Calculated properties

We ran DD-PBE0 on interstitial H in amorphous In-Si oxide (In:Si = 5:1) (mean over sites, Fermi level at the conduction band minimum, against ½H2) (remark: a learned potential made the glass; not checked against measurements) and found that its E_form, charge state +1 is -0.62 eV and its formation energy E_form at net charge -1, using only hydride-type structures at net charge -1 is 0.79 eV.

When a near-interface C_Si defect in SiO2/4H-SiC(1-100) (1.3 Å into the 4H-SiC from interface 2, at a site bonded to 3 C + 1 O, Fermi level at the VBM of 4H-SiC, against graphite and Si) is calculated with hybrid DFT (HSE06) (remark: one site in one model; not checked against measurements), the E_form(q = +1) is 4.91 eV, the E_form(q = 0) is 4.63 eV, the E_form(q = -1) is 8.67 eV and the E_form(q = -2) is 12.12 eV.

We ran rev-vdW-DF2 on CH3O adsorbed on Rh(111) with an O precoverage of 11.9 nm⁻² (1.01 nm² of surface per periodic cell) (remark: this method missed its lab check on clean surfaces) and found that its formation energy E_f with respect to gaseous CH4, H2O and H2 is 1.65 eV and its adsorption energy relative to that on the clean surface (positive = destabilized) is 0.82 eV.

When NH2 on the methylcyclopentadienyl-modified Ru(0001) slab (initial MeCp surface density 1.9 per nm²) (1.59 nm² of surface per periodic cell) is calculated with rev-vdW-DF2 (remark: this method missed its lab check on clean surfaces), the formation energy referenced to gas-phase NH3 and H2 is -0.56 eV.

When a neutral Al-site vacancy in OsAl [Pm-3m] (rich limits from the elemental reference phases or the onset of spontaneous vacancy formation, neglecting secondary compound phases) is calculated with RPBE on r²SCAN geometries (remark: not checked against measurements; the vacancy reconstructs), the formation energy under Os-rich conditions is 2.06 eV and the formation energy under Al-rich conditions is 2.78 eV.

We ran r²SCAN+rVV10//rev-vdW-DF2 on adsorbed CCHCHCC on the Al-terminated ZrAl3(110) slab in the D0₂₃ structure (remark: the same calculation in rev-vdW-DF2 missed its lab check) and found that its formation energy referenced to gas-phase CH4 and H2 is 7.60 eV.

When a single Si vacancy in the near-interface region of Al2O3 on (001)-oriented Si (0.4 Å into the Si from interface 2, the lower (001) face of Si against Al2O3, at a site bonded to 2 O + 2 Si, Fermi level at the VBM of Si, against Si) is calculated with hybrid DFT (HSE06) (remark: one site in one model; includes a wider rearrangement of the stack; not converged with the cell's size; not checked against measurements), the E_form(q = 0) is 3.12 eV and the E_form(q = -1) is 3.68 eV.

When interstitial H defect near the a-SiO2/β-Ga2O3 interface with (-201) orientation (5.2 Å into the β-Ga2O3 from interface 1, bonded to 1 O at charge +1, bonded to 1 Ga at charge -1, Fermi level at the VBM of β-Ga2O3, against H2 molecules) is calculated with DFT (r2SCAN) (remark: one site in one model; not checked against measurements), the E_form(q = -1) is 3.97 eV.

We ran r²SCAN+rVV10//rev-vdW-DF2 on CN adsorbed on Al/Co-terminated CoAl(110) precovered with 6.6 Al(CH3) per nm² (0.91 nm² cell) (remark: the same calculation in rev-vdW-DF2 missed its lab check on clean surfaces; the program warned about an electronic state; the slab's lower magnetic state isn't used) and found that its formation energy E_f with respect to gaseous CH4, NH3 and H2 is 2.38 eV and its adsorption energy relative to that on the clean surface (positive = destabilized) is 0.65 eV.

We ran HISS on an interstitial O atom close to the interface of a-Al2O3 with bixbyite-type In2O3(001) (0.0 Å into the amorphous Al2O3 from interface 2, bonded to 1 Al + 1 In + 1 O at charge +2, bonded to 4 In at charge -2, Fermi level at the VBM of bixbyite In2O3, against O2 molecules) (remark: one site in one model; the defect moves or rebonds away from this site; its depth differs with its charge; not checked against measurements) and found that its E_form(q = -1) is 4.87 eV and its E_form(q = -2) is 7.43 eV.

When indium substituting for hafnium near the interface of amorphous HfO2 on amorphous In3GaZn2O8 (0.7 Å into amorphous HfO2 from interface 2, site bonded to 8 O, EF at the VBM of amorphous In3GaZn2O8, vs tetragonal In and hcp Hf) is calculated with hybrid DFT (HSE06) (remark: one site in one model; includes a wider rearrangement of the stack; a hybrid's energy for a metal is a doubtful reference; not checked against measurements), the E_form(q = +1) is 6.81 eV.

When WCl* on Si-terminated tetragonal WSi2(112) with O* preadsorbed at 14.5 nm⁻² (1.24 nm² of surface per periodic cell) is calculated with optB88-vdW//rev-vdW-DF2 (remark: the same calculation in rev-vdW-DF2 missed its lab check on clean surfaces; the surface itself rearranges; the layer rearranges into a higher form than its reference, and a lower one may exist; the layer has a lower arrangement that the search missed; may include a further rebuilding of the surface), the formation energy (reference species: W(s), HCl(g), H2(g)) is 0.37 eV and the adsorption energy relative to that on the clean surface (positive = destabilized) is 1.48 eV.

When adsorbed CH2NH2 on Al-terminated Ni2Al3(10-11) is calculated with RPBE//rev-vdW-DF2 (remark: the same calculation in rev-vdW-DF2 missed its lab check), the formation energy E_f with respect to gaseous CH4, NH3 and H2 is 0.35 eV.

When the CH3O/Ir(100) adsorption system is calculated with rev-vdW-DF2 (remark: this method missed its lab check), the formation energy E_f with respect to gaseous CH4, H2O and H2 is 0.59 eV.

We ran RPBE//rev-vdW-DF2 on atomic H adsorbed on Al-terminated γ-TiAl(110) precovered with 8.8 H per nm² (1.37 nm² of surface per periodic cell) (remark: the same calculation in rev-vdW-DF2 missed its lab check on clean surfaces) and found that its E_form (ref. H2(g)) is -0.18 eV and its adsorption energy relative to that on the clean surface (positive = destabilized) is 0.22 eV.

When CH2CCHCHCHCHCC adsorbed on Al/Cu-terminated θ-CuAl2(101) is calculated with optB88-vdW//rev-vdW-DF2 (remark: the same calculation in rev-vdW-DF2 missed its lab check), the formation energy referenced to gas-phase CH4 and H2 is 10.25 eV.

We ran DFT (r2SCAN) on interstitial Cu atom in the vicinity of the SiO2/Si3N4 interface (0.5 Å into the amorphous SiO2 from interface 2, bonded to 2 N + 2 O at charge +2, bonded to 1 N + 1 O + 2 Si at charge -1, Fermi level at the VBM of amorphous Si3N4, against fcc Cu) (remark: one site in one model; not checked against measurements) and found that its E_form(q = +2) is 1.23 eV and its E_form(q = 0) is 3.20 eV.

We ran HISS on oxygen interstitial (O_i) in amorphous In-Ga oxide with In:Ga = 1:1 (site whose q = 0 optimized structure is a peroxide, cation distances 2.00 Å (Ga) and 2.16 Å (In) for one O, 2.22, 2.34 and 2.53 Å (all In) for the other, n-type limit with EF at the CBM, ½O2 reservoir) (remark: a learned potential made the glass; not checked against measurements, and a related check on crystals missed; a single hole may be bound too weakly; one site in one model; includes a lasting rearrangement of the glass) and found that its E_form, charge state -1 is 0.16 eV.

We ran optB88-vdW//rev-vdW-DF2 on CH2NC/C54-TiSi2(131) (Si/Ti-terminated, axis convention a < b < c) (remark: the same calculation in rev-vdW-DF2 missed its lab check) and found that its formation energy E_f with respect to gaseous CH4, NH3 and H2 is 2.57 eV.

When cyclo[CCHCHCHCHCH](ads) on Ti5Si3(0001), Si/Ti-terminated is calculated with r²SCAN+rVV10//rev-vdW-DF2 (remark: the same calculation in rev-vdW-DF2 missed its lab check; run without spin, with rev-vdW-DF2's change with spin added; the program warned about an electronic state), the formation energy referenced to gas-phase CH4 and H2 is 5.84 eV.

We ran DFT (r2SCAN) on one extra water molecule, undissociated or as two hydroxyl groups, in amorphous Ga-Zn oxide with Ga:Zn = 5:1 (at a site beside a void where it rests at charge 0 as a whole molecule, with O bonded to Ga at 2.14 Å, Fermi level at the conduction band minimum, against water vapour) (remark: a learned potential made the glass; not checked against measurements, and a related check on crystals missed; without dispersion; one site in one model) and found that its E_form, charge state 0 is -0.46 eV.

When CH2 adsorbed on Mo(110) precovered with 12.5 CO per nm² (1.12 nm² cell) is calculated with rev-vdW-DF2 (remark: this method missed its lab check on clean surfaces), the formation energy referenced to gas-phase CH4 and H2 is 0.97 eV and the adsorption energy relative to that on the clean surface (positive = destabilized) is 0.73 eV.

When Pt(CH2)(CH3)(cod) adsorbed on Pt(111) (cod: 1,5-cyclooctadiene) is calculated with optB88-vdW//rev-vdW-DF2 (remark: the same calculation in rev-vdW-DF2 missed its lab check; an adsorbate's ring lies on the surface, and has nearly left its metal), the formation energy (reference species: Pt(s), CH4(g), H2(g)) is 8.04 eV.

When N on O's site in amorphous Ga-Zn oxide (Ga:Zn = 2:1) (at an O site originally bonded to Ga at 1.82 Å, Ga at 1.95 Å, Zn at 1.98 Å, Fermi level at the conduction band minimum, against ½N2 and ½O2) is calculated with hybrid DFT (HSE06) (remark: a learned potential made the glass; not checked against measurements, and a related check on crystals missed; a single hole may be bound too weakly; one site in one model), the E_form, charge state 0 is 4.33 eV.

We ran HISS on H interstitial near the amorphous La2O3/amorphous SiO2 interface (4.0 Å into amorphous La2O3 from interface 1, bonded to 1 La + 1 O at charge +1 and to 3 La at charge -1, EF at the VBM of amorphous La2O3, vs H2 molecules) (remark: one site in one model; includes a wider rearrangement of the stack; not checked against measurements) and found that its E_form(q = -1) is 3.83 eV.

We ran DFT (r2SCAN) on H_i near the interfaces of HfO2 with a SiO2 interlayer on Si(110) (1.2 Å into the Si from interface 1, the upper (110) face of Si against SiO2, bonded to 1 O at charge +1, bonded to 1 Si at charge -1, Fermi level at the VBM of Si, against H2 molecules) (remark: one site in one model; its depth differs with its charge; not checked against measurements) and found that its E_form(q = +1) is 0.38 eV and its E_form(q = -1) is 1.73 eV.

When TiI adsorbed on Al-terminated Al3Ti(110) precovered with 5.7 Al(CH3) per nm² (1.4 nm² cell) is calculated with rev-vdW-DF2 (remark: this method missed its lab check on clean surfaces; the layer rearranges into a lower form than its reference; the search may have missed a lower arrangement of the layer), the formation energy (reference species: Ti(s), HI(g), H2(g)) is -2.10 eV and the adsorption energy relative to that on the clean surface (positive = destabilized) is -0.55 eV.

When N_ad on the Al/Ru-terminated (110) facet of RuAl is calculated with rev-vdW-DF2 (remark: this method missed its lab check), the formation energy referenced to gas-phase NH3 and H2 is -0.07 eV.

When F occupying the oxygen site in a-InGaZnO4 (O site, pre-defect bonds to In of 2.05/2.06/2.12 Å, EF = EC, vs. ½F2 and ½O2) is calculated with HSE06 (relaxed in HSE06) (remark: a learned potential made the glass; not checked against measurements; one site in one model; includes a lasting rearrangement of the glass), the E_form, charge state -1 is 1.21 eV.

We ran r²SCAN+rVV10//rev-vdW-DF2 on atomic H adsorbed on Si-terminated Mo3Si(110) precovered with 8.9 F per nm² (1.35 nm² cell) (remark: the same calculation in rev-vdW-DF2 missed its lab check on clean surfaces; the surface itself rearranges) and found that its E_form (ref. H2(g)) is -0.36 eV and its adsorption energy relative to that on the clean surface (positive = destabilized) is -0.22 eV.

We ran DFT (r2SCAN) on interstitial O near the interface of Al2O3 on GaN(0001) (0.2 Å into the amorphous Al2O3 from interface 2, the N face, (000-1), of GaN against Al2O3, bonded to 3 Al at charge 0, bonded to 4 Al at charge -2, Fermi level at the VBM of GaN, against O2 molecules) (remark: one site in one model; its depth differs with its charge; not checked against measurements) and found that its E_form(q = -2) is 2.52 eV.

When SiH3SiHSiH3 on C6H6-precovered (1.8 nm⁻²) Si-terminated tetragonal MoSi2(112) (1.65 nm² of surface per periodic cell) is calculated with RPBE//rev-vdW-DF2 (remark: the same calculation in rev-vdW-DF2 missed its lab check on clean surfaces), the formation energy referenced to gas-phase SiH4 and H2 is 0.29 eV.